First-principles data

Ga4Al2SbAs5 (P3m1, no. 156) was studied in MACE-MPA-0 (machine-learned potential), where its formation energy equals -0.3 eV per atom. Sr4RhTaO8 (C2/m, no. 12) was studied in DFT-PBE (remark: doubtful: it includes the strain energy of another functional's geometry), where its formation energy equals -2.8 eV per atom. TlInAsCl (Fmmm) was studied in DFT-PBE, where its formation energy equals -0.4 eV per atom. cubic Laves phase HfZn2 was studied in SevenNet-l3i5 (machine-learned potential), where its formation energy equals -0.2 eV per atom. MgCdHf2O6 (Pmn21, no. 31) was studied in DFT-PBE (remark: doubtful: it includes the strain energy of another functional's geometry), where its formation energy equals -2.8 eV per atom. Ga3P2As (Imm2, no. 44) was studied in DFT (LDA), where its formation energy equals -0.4 eV per atom. InScPI (P4mm, no. 99) was studied in rev-vdW-DF2, where its formation energy equals -0.7 eV per atom. ScPb2BiO6 (Fm-3m) was studied in DFT-PBEsol, where its formation energy equals -1.7 eV per atom. Within revTPSS, RuCoB2 (P21/m, no. 11) (remark: doubtful: it includes the strain energy of another functional's geometry) is found to have a formation energy of -0.3 eV per atom. NbCrC (P3m1, no. 156) was studied in SevenNet-l3i5 (machine-learned potential), where its formation energy equals -0.2 eV per atom. CuBaH3 (Pm-3m, no. 221) was studied in SevenNet-0 (machine-learned potential), where its formation energy equals -0.3 eV per atom. Within MS2, AgIrCo2 (P4/mmm, no. 123) is found to have a formation energy of 0.2 eV per atom. Ni3Cu3Sb2 (Pmm2, no. 25) was studied in DFT-r2SCAN, where its formation energy equals 0.0 eV per atom. HfTi2CN2 (P3m1) was studied in DFT-r2SCAN, where its formation energy equals -1.7 eV per atom. Within r2SCAN+rVV10, cesium germanium triiodide (CsGeI3) (Pnma, no. 62) (remark: doubtful: it includes the strain energy of another functional's geometry) is found to have a formation energy of -1.2 eV per atom. Li2TaNbS6 (R3) was studied in DFT-PBEsol, where its formation energy equals -1.0 eV per atom.